{"compound": "Sn4SCl6", "space_group": "Cm", "method": "r2SCAN+rVV10", "net moment [μB/atom]": 0.0}
{"compound": "SiTeS", "space_group": "P21/c", "method": "r2SCAN+D4", "net moment [μB/atom]": 0.0}
{"compound": "Cu4SiP8", "space_group": "I41/a", "method": "PBEsol", "net moment [μB/atom]": 0.0}
{"compound": "CrVS3", "space_group": "R-3", "method": "r²SCAN", "net moment [μB/atom]": 0.4}
{"compound": "LiGeSbSe3", "space_group": "Pmn21", "method": "r2SCAN+rVV10", "net moment [μB/atom]": 0.0}
{"compound": "MgTeO4", "space_group": "P21/c", "method": "r2SCAN+rVV10", "net moment [μB/atom]": 0.0}
{"compound": "La4Pt3Te", "space_group": "P63/mmc", "method": "r2SCAN+rVV10", "net moment [μB/atom]": 0.0}
{"compound": "Ag2MgSnTe4", "space_group": "I-42m", "method": "r2SCAN+rVV10", "net moment [μB/atom]": 0.0}
{"compound": "inverse perovskite Ba3PbO", "method": "r²SCAN", "net moment [μB/atom]": 0.0}
{"compound": "BaRhBi2", "space_group": "Cmcm", "method": "r2SCAN+rVV10", "net moment [μB/atom]": 0.0}
{"compound": "Ac7Rh5", "space_group": "Cmcm", "method": "r²SCAN", "net moment [μB/atom]": 0.0}
{"compound": "Ba3V2O7", "space_group": "I4/mmm", "method": "r²SCAN", "remark": "the magnetic order is undecided", "net moment [μB/atom]": 0.2}
{"compound": "K2V3O8 fresnoite", "method": "r2SCAN+U", "remark": "the magnetic order is undecided", "net moment [μB/atom]": 0.1}
{"compound": "Fe2TiO5", "space_group": "P-1", "method": "r²SCAN", "net moment [μB/atom]": 0.0}
{"compound": "PbNi2InO6", "space_group": "R3", "method": "r²SCAN", "net moment [μB/atom]": 0.3}
{"compound": "LiUF5", "space_group": "I41/a", "method": "r2SCAN+rVV10", "remark": "the magnetic order is undecided", "net moment [μB/atom]": 0.3}